{"compound": "Sr₂Ca₂SbBiO (100) surface", "space_group": "I4mm", "system": "9.5 Å thick", "method": "GGA-PBEsol", "valence band maximum below the vacuum level [eV]": 2.70}